Computed values

When the (11-20) surface of Y2Cu2GeSn in P3m1 (4.4 Å film) is calculated with LDA (remark: doubtful: the gap is so narrow that the bands may be crossed or inverted), the calculated direct gap E<sub>g</sub>,dir is 0.071 eV.
When the (10-11) surface of AlB2-type MgB2 in P6/mmm (8.5 Å film) is calculated with SevenNet-l3i5 (machine-learned potential), the surface energy γ is 1.59 J/m².
We ran HSE06 on an Ag-for-Pd substitution (Ag<sub>Pd</sub>) (10-fold site) in Pd<sub>2</sub>GeSi in P4mm (sublattice concentration 1/16) and found that its substitution energy is 2.26 eV.
We ran PET-OMat-S (machine-learned potential) on YPtSn in P-62m and found that its bulk elastic modulus is 106 GPa.
We ran PBEsol on the Co<sub>3</sub>NiCu<sub>3</sub>(100) surface in I4mm (film 6.2 angstroms in thickness) and found that its electronic density of states near the Fermi level (within about 0.2 eV) is 0.981 states/eV per atom, its spin polarisation of the electronic states near the Fermi level is -61.38 % and its largest local magnetic moment (spin contribution) is 1.859 μ_B.
We ran PBEsol on Sn7Si in P-4m2 and found that its mean atomic volume is 32.6 A^3/atom.
When a Cl-for-O substitution (Cl<sub>O</sub>) (6-fold site) in K<sub>3</sub>NO<sub>3</sub> in I4cm (sublattice concentration 1/12) is calculated with r2SCAN, the calculated maximum gap around the Fermi energy is 1.185 eV and the calculated energy of the lowest unoccupied state relative to the highest occupied state is 0.000 eV.
When TiNbC2 in P4/mmm is calculated with r2SCAN, the unit-cell edge length a is 3.123 angstrom and the c is 4.408 angstrom.
We ran r2SCAN+SOC on V<sub>4</sub>Pt<sub>5</sub>Au in P4/mmm (remark: doubtful: it includes the strain energy of another functional's geometry) and found that its heat of formation is -0.52 eV atom⁻¹.
We ran PBEsol on the TiRhAs(110) surface in F-43m (film 4.1 angstroms in thickness) and found that its ionization energy is 4.19 eV.
We ran r2SCAN+D3(BJ) on a nanosheet of BiTeCl in P6<sub>3</sub>mc (1-layer slab) and found that its cleaving energy is 0.26 J/m².
When an Y-for-Gd substitution (Y<sub>Gd</sub>) in Mg<sub>3</sub>Gd in Fm-3m (sublattice concentration 1/8) is calculated with PBEsol (remark: not the ground state), the unit-cell edge length a is 7.277 angstrom, the doped-site bond distance d<sub>avg</sub>, averaged over the 8 nearest neighbours is 3.147 angstrom and the relative change in mean atomic volume is -0.118 %.
When a Sb-for-Co substitution (Sb<sub>Co</sub>) in full-Heusler Co<sub>2</sub>FeSi (sublattice concentration 1/16) is calculated with PBEsol, the substitution energy is 4.46 eV.
In experiments on NbN (phase not stated), the work function is 3.92 eV. When the NbN(110) surface in I4<sub>1</sub>md (film 4.1 angstroms in thickness) is calculated with r2SCAN, the work function is 2.76 eV.
When Ga<sub>4</sub>P<sub>2</sub>SbAs in Pm is calculated with PBEsol, the calculated E<sub>g</sub> is 0.00 eV.
We ran HSE06 on MgHfZnCd in Pmmm (remark: doubtful: it includes the strain energy of another functional's geometry) and found that its enthalpy of mixing ΔH<sub>mix</sub> from the P4/mmm end members MgHfZn<sub>2</sub> and MgHfCd<sub>2</sub> is 25.07 meV atom⁻¹.
When a neutral interstitial Li atom (Li<sub>i</sub>) in CsLaPbF<sub>6</sub> in P3 (27-atom host supercell) is calculated with AM05, the total spin magnetic moment of the cell is 1 μ_B and the largest local magnetic moment (spin contribution) is 0.065 μ_B.
We ran r2SCAN+D3(BJ) on PdSnS4 in C2/m and found that its unit-cell edge length a is 11.25 angstrom, its lattice parameter b is 3.603 angstrom and its c is 6.184 angstrom.
We ran TM on Mg<sub>2</sub>Ga<sub>2</sub>S<sub>2</sub>Se<sub>3</sub> in P-3m1 and found that its conduction-band effective mass is 0.17 m_0.
We ran r2SCAN+D3(BJ)-ATM+SOC on Ti6WIr5 in Cmmm and found that its mean atomic volume is 14.8 A^3/atom.
We ran HSE06 on a Li-for-Pd substitution (Li<sub>Pd</sub>) (site 1 of 4) in Pd<sub>9</sub>Au<sub>2</sub>Zn in P4/mmm (sublattice concentration 1/18) (remark: doubtful: it includes the strain energy of another functional's geometry) and found that its substitution energy is -1.08 eV.
When the (100) surface of TaB in Cmcm (8.2 Å film) is calculated with PET-OMat-S (machine-learned potential), the surface energy γ is 3.84 J/m².
We ran HSE06 on the Ta<sub>3</sub>TiC<sub>3</sub>Si(010) surface in Cm (film 7.6 angstroms in thickness) (remark: doubtful: it includes the strain energy of another functional's geometry) and found that its surface energy γ is 3.38 J/m².
When a neutral In interstitial in MgCdIn4O8 in R3m (28-atom cell, from the pure elements) is calculated with HSE06 (remark: doubtful: it includes the strain energy of another functional's geometry), the formation enthalpy is 4.79 eV.